*CH3CNCH3 → *CH3NCCH2 + *H over Ru(10-11) was studied in harmonic transition-state theory on r²SCAN+rVV10//rev-vdW-DF2 (remark: the same calculation in rev-vdW-DF2 missed its lab check on barriers), where its log10(k1/s⁻¹), forward step, T = 200 °C equals 9.9, its log10(k1/s⁻¹), forward step, T = 300 °C equals 10.4, its log10(k1/s⁻¹), forward step, T = 400 °C equals 10.8 and its lg(k_rev/s⁻¹) at 300 °C, site-normalised, unit coverages equals 6.2.

Within harmonic transition-state theory on RPBE//rev-vdW-DF2, the surface reaction SiCl* + H* → HCl* + Si* on the Rh(111) surface (remark: only an estimate, as no saddle converged) is found to have a log10(kf/s⁻¹) at 200 °C, per site at unit coverages of -4.5, a log10(kf/s⁻¹) at 300 °C, per site at unit coverages of -1.1, a log10(kf/s⁻¹) at 400 °C, per site at unit coverages of 1.2 and a lg(k_rev/s⁻¹) at 300 °C, site-normalised, unit coverages of 13.1.

the elementary step cyclo[C(CH2CH3)(O)CHCHCHCH]* → (EtCp)* + O* over Mo(110) was studied in harmonic transition-state theory on optB88-vdW//rev-vdW-DF2 (remark: the same calculation in rev-vdW-DF2 missed its lab check on barriers), where its log10(k1/s⁻¹), forward step, T = 200 °C equals 11.0, its log10(k1/s⁻¹), forward step, T = 300 °C equals 11.4, its log10(k1/s⁻¹), forward step, T = 400 °C equals 11.7 and its lg(k_rev/s⁻¹) at 300 °C, site-normalised, unit coverages equals -3.3.

Within harmonic transition-state theory on optB88-vdW//rev-vdW-DF2, the reaction Ir(hfac)(CO)2* + O* → Ir(CO)2* + CF3C(O)2CHC(CF3)O* on Ir(111) (hfac: hexafluoroacetylacetonate) (remark: the same calculation in rev-vdW-DF2 missed its lab check on barriers; only an estimate, as no saddle converged) is found to have a log10(kf/s⁻¹) at 200 °C, per site at unit coverages of -7.9, a log10(kf/s⁻¹) at 300 °C, per site at unit coverages of -3.9, a log10(kf/s⁻¹) at 400 °C, per site at unit coverages of -1.1 and a lg(k_rev/s⁻¹) at 300 °C, site-normalised, unit coverages of -1.9.